First-principles data

LaNi₅Sn [P6₃/mmc, no. 194]; DFT-r2SCAN; electron occupation of the 5s subshell per tin atom: 1.4; DOS-weighted average of E − E_F over occupied Sn 5s states: -8.15 eV; electron occupation of the 5p subshell per tin atom: 2.9; DOS-weighted average of E − E_F over occupied Sn 5p states: -3.66 eV